Computed values

When AcPtAs in P2$_1$3 is calculated with r²SCAN, the heat of formation is -1.2 eV/atom.

When a (2$\bar{1}$$\bar{1}$3)-oriented surface of Hf$_6$O in R$\bar{3}$ is calculated with r²SCAN, the work function Φ is 4.0 eV.

When Al2WSiON4 in P63mc is calculated with r2SCAN+rVV10, the bulk modulus B is 160 GPa.

We ran Meep, on r2SCAN with the gap of HSE06 on PtPHS in Pc and found that its wire-grid PER at 248 nm is 43.5 dB and its wire grid polarizer transmission (248 nm) is 36 %.

When CoRh2O4 in Fd-3m is calculated with r2SCAN+U, the net magnetization is 0.0 μ_B/atom.

We ran r2SCANh on CaIn$_2$O$_4$ (calcium indium oxide) in Fd$\bar{3}$m and found that its static relative permittivity is 9.

We ran r2SCAN+U on a (11$\bar{2}$6)-oriented surface of LiNbO3-type manganese metatitanate and found that its surface energy γ is 1.4 J/m².

We ran r²SCAN on Te$_2$Se in P2$_1$/c and found that its heat of formation is 0.0 eV/atom.